compound; symmetry; case; method; remark; result
cubic Tl2MoNaF6; Fm-3m, no. 225; indium atom occupying a thallium lattice site, 1 in 6; DFT (PBEsol); -; "total spin magnetic moment of the cell 9 μB; highest spin magnetic moment among all atomic sites 1.880 μB"
rhombohedral NiO (nickel oxide); R-3m, no. 166; rhenium atom occupying a nickel lattice site, 1 in 14; MGGAC; doubtful: the run may have ended in a false, metastable or unconverged electronic or spin state; total spin magnetic moment of the cell 0.206 μB
monoclinic NaH4AsO5; P21/m, no. 11; nitrogen atom occupying an oxygen lattice site (next to 1 As and 3 H), 10% N; DFT (PBEsol); -; "total spin magnetic moment of the cell 1 μB; highest spin magnetic moment among all atomic sites 0.461 μB"
tetragonal NiRb3F7; P4/mbm, no. 127; neutral rubidium self-interstitial, 44-atom cell; r²SCAN+rVV10; -; "total spin magnetic moment of the cell 1 μB; highest spin magnetic moment among all atomic sites 0.428 μB"
rhombohedral In2YCsBr6; R3, no. 146; neutral vacant indium site (site 2 of 2), 30-atom cell; MGGAC; -; "total spin magnetic moment of the cell 1.007 μB; highest spin magnetic moment among all atomic sites 0.558 μB"
CsKAgSb; P21/m; Ge substituting for Sb, 1 in 8; DFT (PBEsol); -; "total spin magnetic moment of the cell 1 μB; highest spin magnetic moment among all atomic sites 0.230 μB"
monoclinic SnCdK2S4; C2, no. 5; neutral potassium self-interstitial, 32-atom cell; r²SCAN+rVV10; -; "total spin magnetic moment of the cell 1 μB; highest spin magnetic moment among all atomic sites 0.205 μB"
tetragonal Zn2PBr; I-42d, no. 122; silicon atom occupying a phosphorus lattice site, 1 in 10; r²SCAN+D3(BJ); -; "total spin magnetic moment of the cell 1 μB; highest spin magnetic moment among all atomic sites 0.163 μB"
monoclinic AlGaIn6N8; Cm, no. 8; neutral vacant nitrogen site (site 4 of 8), 32-atom cell; HSE06 hybrid DFT; doubtful; "total spin magnetic moment of the cell 0.000 μB; highest spin magnetic moment among all atomic sites 0.000 μB"
cubic NiCdCs2F6; Fm-3m, no. 225; aluminum atom occupying a cadmium lattice site, 1 in 4; HLE16; not the ground state; "total spin magnetic moment of the cell 7 μB; highest spin magnetic moment among all atomic sites 1.634 μB"
cubic LuNaCs2At6; Fm-3m, no. 225; neutral vacant astatine site, 30-atom cell; DFT (PBEsol); -; "total spin magnetic moment of the cell 1 μB; highest spin magnetic moment among all atomic sites 0.134 μB"
CdI2; P-3m1; Te substituting for I (site 2 of 5), 1 in 30; r²SCAN+rVV10; -; "total spin magnetic moment of the cell 1 μB; highest spin magnetic moment among all atomic sites 0.486 μB"
HfZr3VN5; I4mm; neutral N vacancy (next to 4 V and 2 Zr), 50-atom cell; HISS; not the ground state; "total spin magnetic moment of the cell 11.84 μB; highest spin magnetic moment among all atomic sites 2.227 μB"
K6Fe2O5; Cm; H substituting for O (site 2 of 3), 1 in 10; DFT (PBEsol); -; "total spin magnetic moment of the cell 1 μB; highest spin magnetic moment among all atomic sites 2.990 μB"
rhombohedral AlRbC2O6; R-3, no. 148; cobalt atom occupying an aluminum lattice site, 1 in 4; DFT (PBEsol); -; "total spin magnetic moment of the cell 4 μB; highest spin magnetic moment among all atomic sites 2.904 μB"
kesterite copper zinc germanium sulfide; I-4, no. 82; iridium atom occupying a germanium lattice site, 1 in 4; HLE16; doubtful; "total spin magnetic moment of the cell 1.003 μB; highest spin magnetic moment among all atomic sites 0.617 μB"